DFT results

SnCd₃HgPd₃ (Pm, monoclinic), -1% (100) biaxial strain by SevenNet-l3i5 (machine-learned potential) -> E_strain 1.235 meV/atom, average in-plane stress (σxx + σyy)/2 (tensile > 0) -1.050 GPa
ordered SnS₁.₂₅Se₀.₇₅, 2D sheet, uniaxially strained in-plane by +0.5%, normal to a shortest lattice vector by DFT-LDA (remark: doubtful) -> ionization potential (IP) 6.29 eV
WTe₂, 2D sheet, uniaxial strain of -1.5% parallel to the shortest primitive vector by WC -> calculated Eg (direct) 1.290 eV
Mo3NbC3Si (Immm), on the lattice of Ta3NbC3Si by r²SCAN -> nearest-neighbor distance averaged over all atoms 2.248 Å, ⟨dNN⟩ (Mo site, 6-fold coordination) 2.328 Å
L12 Al₃Y (Pm-3m, cubic) by SCAN -> DOS near EF (about ±0.2 eV) 0.292 states/eV per atom, mean Fermi speed 8.356 10⁵ m/s
TaYO₄ (P2₁, monoclinic), strained +2.25% in shear between [001] and [010] by GGA-PBEsol -> hole conductivity effective mass (directional harmonic mean) 1.907 m_0, E_strain 1.491 meV/atom, τ 1.805 GPa
GeBi₂Sb₂Se₇ (P3m1, trigonal) by rev-vdW-DF2 -> formation energy per atom -0.32 eV atom⁻¹
AlB2P3 (P3m1), +0.5% uniaxial strain along [0001] by GGA-PBE -> cell volume per atom 14.6 Å3/atom